Simulation summary

Task: estimate the r²SCAN+rVV10 on rescaled rev-vdW-DF2 geometries result for a single W dopant replacing a host atom 1.4 Å under the Mo(100) surface (remark: the same calculation in rev-vdW-DF2 missed its lab check on pure metals).
Answer: substitution energy (W taken from solid W, Mo returned to solid Mo) 0.04 eV and segregation energy (from the like site 4.6 Å deep, negative if this site is favored) 0.02 eV

Task: estimate the scalar-relativistic LDA result for the silicon–antimony neutral-atom pair in isolation (lowest state found, impact parameter b = 0, vs. E_cm) (remark: not checked against measurements; the basis may hold a barely bound electron too tightly).
Answer: distance of closest approach (at 3000 eV) 0.3727 Å

Q: What does CCSD(T)//ωB97X-D3(BJ) give for the gas-phase ion-pair formation e⁻ + PdH → Pd⁺ + H⁻ + e⁻ (remark: not checked against measurements; includes a large, rough spin-orbit shift)?
A: The thermochemical threshold energy at 0 K is 9.85 eV.

Task: estimate the RPBE//r²SCAN+rVV10 result for the reaction H2S(g) → SH* + H* (dissociative adsorption; SH goes to the Ga atom and H to the As atom) at a threefold atom at the trench's edge and the dimer atom that it bears (bare Ga and bare As) on clean GaAs(001)(2×4)-β2 (2.55 nm² simulation cell) (remark: not checked against measurements).
Answer: adsorption energy before reaction (negative if bound) -0.20 eV and reaction energy (from the separated reactants to the product) -0.44 eV

Q: What does r²SCAN+rVV10 give for pseudomorphic Pd/ML-WSe2, where ML denotes a single layer of WSe2 (remark: this method missed its lab check on wetting; this method wrongly makes the bulk metal magnetic)?
A: The energy per atom to add monolayer 1 from the unstrained bulk metal (negative if it wets) is 1.65 eV, the energy per atom to add monolayer 2 from the unstrained bulk metal is 0.53 eV, the energy per atom to add monolayer 3 from the unstrained bulk metal is 0.33 eV and the change in surface energy from the first monolayer, against the bulk metal is 2.81 J/m².

Q: What does rev-vdW-DF2 give for a (111)-oriented surface of scandium monosilicide [Cmcm, No. 63] (outer planes as cut: Si/Sc/Sc/Si at depths of 0.0/0.1/0.7/0.9 Å, axes: 4.0 × 9.9 × 3.7 Å) (remark: not checked against measurements)?
A: The surface energy is 1.44 J/m².

Q: What does r²SCAN+rVV10 give for t-HfO2:Tm (P42/nmc) with 12.5% Tm on the cation sublattice and 3.12% charge-compensating V_O on the O sublattice (zero external stress, random alloy modelled by one Hf28Tm4O62 SQS) (remark: the tetragonal cell is distorted, and is tetragonal only on average; the atoms moved further after the cell was relaxed, which leaves some stress; nearer to cubic than to tetragonal)?
A: The volume per cation site is 33.26 Å³.

Task: estimate the transition-state theory with Eckart tunneling on ωB97M-V//ωB97X-D3(BJ) result for the gas-phase protolysis AlCl3 + HCOOH → Al(HCOO)Cl2 + HCl (remark: this method missed its lab check on rates; overstated, as the saddle lies below the reactants).
Answer: log10 of the reaction probability per collision (100 °C, high-pressure limit) -0.7, log10 of the reaction probability per collision (200 °C, high-pressure limit) -1.5, log10 of the reaction probability per collision (300 °C, high-pressure limit) -2.0 and log10 of the reaction probability per collision (400 °C, high-pressure limit) -2.3

Q: What does optB88-vdW//PBE0-D3(BJ) give for the gas-phase reaction SiH2Cl2 → SiHCl + HCl (remark: the same calculation in ωB97M-V missed its lab check on main-group barriers; the saddle lies below the separated products)?
A: The activation enthalpy at 298 K (one step) is 257.3 kJ/mol.

Q: What does transition-state theory on rev-vdW-DF2//r²SCAN+rVV10 give for the reaction O-Zr(NEtMe)3* + H2O → O-Zr(NEtMe)2(OH)* + HNEtMe (co-reactant's ligand exchange; following O-H* + Zr(NEtMe)4 → O-Zr(NEtMe)3* + HNEtMe; the grafted Zr is bonded to two O of the surface) on hydroxylated (-111) surface of monoclinic ZrO2, bearing 4.5 bridging OH groups per square nanometre (1.33 nm² simulation cell) (remark: r2SCAN+rVV10 missed its lab check on barriers; the barrier may be largely the molecule's release from another site)?
A: The log10 of the rate constant of crossing the barrier in s⁻¹ (from the adsorbed state, 400 °C) is 6.5.

Task: estimate the r²SCAN+rVV10 result for one He atom in a-SiN:H with 20 at.% H (Si44N62H26 model) (static geometry at the minimum-energy site of one simulation cell, centre 2.18 Å from the closest atom of the guest-free glass, closest contact He···H = 2.25 Å) (remark: the glass is a bond-switching model).
Answer: Bader charge of He -0.02 e, largest displacement of an atom of the glass 0.08 Å and strain energy of the glass 0.01 eV

Q: What does PBE0-D3(BJ)/SMD//B3LYP-D4 with no outer waters and a literature proton hydration energy give for H⁺ release from [CeF(H2O)7]²⁺ yielding [CeF(OH)(H2O)5]⁺ + H2O in water (remark: the same calculation in ωB97M-V/SMD missed its lab check; the method's mean absolute error on like measurements is 4.1 log units)?
A: The pKa at 25 °C is 12.3.